Task: estimate the r2SCAN meta-GGA result for Ti4RuCu3 (P4mm).
Answer: E_f -0.17 eV atom⁻¹

Q: What does Tersoff (force field) give for SiGe (No. 187)?
A: The mean atomic volume is 21.3 Å³ per atom.

Task: estimate the WC result for PtPd2Li (No. 123).
Answer: E_f -0.29 eV atom⁻¹

Task: estimate the PBEsol+SOC result for Bi3FeO (No. 221) (lattice parameters set to Bi3GaO values).
Answer: magnetic moment per atom 0.58 μB per atom

Task: estimate the DD-r2SCANH result for MgCaZn3Te5 (No. 44).
Answer: computed lowest direct bandgap 2.759 eV

Q: What does DFT (PBEsol) give for MgCd3S4 (No. 215)?
A: The mean atomic volume is 24.2 Å³ per atom.

Q: What does r2SCAN meta-GGA give for SrIn2O4 (No. 62) (-1.6% isotropic strain within the (001) plane)?
A: The softest optical mode frequency at q = 0 (negative if unstable) is 74.58 cm^-1, the average high-frequency dielectric constant is 4.152 and the mean long-wavelength refractive index is 2.038.

Task: estimate the DFT-LDA result for K2CaCl4 (C2/m) (-1% biaxial strain in the (010) plane).
Answer: computed lowest direct bandgap 5.015 eV

Q: What does LDA (VWN) give for Ca4AuGa (No. 123) (lattice parameters set to Sr4AuGa values)?
A: The density of states within about 0.2 eV of the Fermi energy is 0.785 states/eV per atom.

Task: estimate the HSE06 hybrid DFT result for Ba2Ag2S3O (No. 69).
Answer: E_f -1.10 eV atom⁻¹

Q: What does HSE06 hybrid DFT give for Re4S4Te3Se (No. 160)?
A: The computed VBM–CBM gap is 0.50 eV.

Q: What does HSE06 hybrid DFT give for AlB3P4 (No. 8)?
A: The computed VBM–CBM gap is 1.24 eV.

Q: What does MS-PBEl give for RhAg (No. 221)?
A: The density of states within about 0.2 eV of the Fermi energy is 0.885 states/eV per atom, the ⟨vF⟩ is 4.204 10⁵ m/s, the degree of spin polarisation around EF is -69.10 % and the maximum site-projected spin moment is 1.075 μB.

Q: What does PET-OMat-S (machine-learned potential) give for TaV2MoP4 (No. 25)?
A: The Hill-averaged shear modulus GH is 118.8 GPa, the aggregate Young's modulus Y (VRH) is 292.6 GPa, the ν (Hill average) is 0.231, the longitudinal sound speed in the polycrystalline material is 6.820 km/s, the polycrystalline shear wave velocity is 4.034 km/s and the Debye characteristic temperature from elastic data is 548.3 K.

Task: estimate the DFT (PBEsol) result for HfNb4 (No. 166).
Answer: bulk modulus B0 163 GPa

Q: What does r2SCAN meta-GGA give for Ca4N2ClI (No. 166) (ε_biax = +2.4% in the (11-20) plane, all other strains zero)?
A: The softest optical mode frequency at q = 0 (negative if unstable) is 56.06 cm^-1.

Q: What does HSE03 give for Sn2GePb5 (No. 6) (ε_biax = +4.5% in the (001) plane, all other strains zero)?
A: The density of states within about 0.2 eV of the Fermi energy is 0.195 states/eV per atom, the ΔE vs. the undeformed cell is 34.60 meV per atom and the mean in-plane normal stress in the tension-positive convention is 2.930 GPa.

Task: estimate the MS0 result for CsZnAs (C2/m).
Answer: E_f -0.45 eV atom⁻¹

Task: estimate the HSE06 hybrid DFT result for MgBeGeSiAs4 (No. 82).
Answer: c13 51.83 GPa, c33 113.5 GPa, c44 52.79 GPa, ν (Hill average) 0.255, longitudinal sound speed in the polycrystalline material 5.507 km/s and polycrystalline shear wave velocity 3.158 km/s

Q: What does PET-OMAD-S (machine-learned potential) give for YIn2BiSeS3 (No. 6)?
A: The Hill-averaged shear modulus GH is 19.22 GPa, the aggregate Young's modulus Y (VRH) is 49.66 GPa, the ν (Hill average) is 0.292, the longitudinal sound speed in the polycrystalline material is 3.393 km/s, the polycrystalline shear wave velocity is 1.839 km/s and the Debye characteristic temperature from elastic data is 207.1 K.

Q: What does r2SCAN+D3(BJ) give for InAl4P5 (No. 44) (remark: doubtful: it includes the strain energy of another functional's geometry)?
A: The E_f is -0.65 eV atom⁻¹.

Task: estimate the r2SCAN-L result for In3AsSeS (No. 5).
Answer: computed VBM–CBM gap 0.00 eV

Q: What does MACE-MPA-0 (machine-learned potential) give for MoAl5 (No. 189)?
A: The softest optical mode frequency at q = 0 (negative if unstable) is 134.8 cm^-1.

Q: What does PET-MAD-S 1.6 (machine-learned potential) give for Au2AgIn (No. 123)?
A: The Hill-averaged shear modulus GH is 11.83 GPa, the aggregate Young's modulus Y (VRH) is 33.90 GPa, the c11 is 85.21 GPa, the c12 is 80.17 GPa, the c13 is 77.87 GPa and the c33 is 133.2 GPa.